Simulation summary

Formula; Symmetry; Theory; Excess enthalpy over a mechanical mixture of Fd-3m CdIn2O4 and Fd-3m MgIn2O4 [meV atom⁻¹]
In4CdMgO8; F-43m; r²SCAN+rVV10; 9.471